{"compound": "Y2Au4Zn5", "space_group": "Fmmm", "method": "r2SCAN meta-GGA", "resistivity times mean free path along worst axis [×10⁻¹⁶ Ω m²]": 47.0}
{"compound": "tetragonal LaAu2GaSi", "space_group": "P4/nmm, #129", "method": "r2SCAN meta-GGA", "mean interband ε2 from 800 to 2500 nm": 23}
{"compound": "hexagonal ordered Sc5As1.5P1.5", "space_group": "P-62m, #189", "method": "r2SCAN meta-GGA", "field gradient Vzz (As) [×10²¹ V/m²]": 5.02, "field gradient's asymmetry (As)": 0.17, "quadrupole coupling size (As) [MHz]": 37.8, "highest NQR line (As) [MHz]": 19.0, "field gradient Vzz (P) [×10²¹ V/m²]": 1.86, "field gradient's asymmetry (P)": 0.11}
{"compound": "rhombohedral SrPtF6", "space_group": "R-3m, #166", "method": "r2SCAN meta-GGA", "gap slope with pressure [meV/GPa]": 7.5, "calculated gap slope with log volume [eV]": -0.48, "calculated least direct gap slope with log volume [eV]": -0.94, "hydrostatic bulk modulus [GPa]": 64.6}
{"compound": "orthorhombic FeAl6", "space_group": "Cmcm, #63", "method": "r2SCAN meta-GGA", "electrons per atom (filled shells, Fe 3d)": 7.2, "band centre from the Fermi level (filled shells, Fe 3d) [eV]": -1.97, "electrons per atom (filled shells, Al 3p)": 2.1, "band centre from the Fermi level (filled shells, Al 3p) [eV]": -4.53}
{"compound": "orthorhombic AgGaSe2", "space_group": "Pmn2_1, #31", "method": "r2SCAN+rVV10", "colour CIELAB (L*)": 61, "colour CIELAB (a*)": -1, "colour CIELAB (b*)": 6, "colour CIELAB (C*)": 6}
{"compound": "Rb2ReF7", "space_group": "C2/c", "method": "r2SCAN meta-GGA", "calculated band gap [eV]": 2.18}
{"compound": "K3CuCl5", "space_group": "I422", "method": "r2SCAN+U+rVV10", "site moments (Cu) [μB]": 0.61}